Calculated properties

crystal, space group, case, method, result
Re2O7, "P21/c, No. 14", (001) slab, r²SCAN, ionization energy 9.19 eV
Ti4Ge2N3, R-3m, -, r²SCAN, volume 11.9 Å³ per atom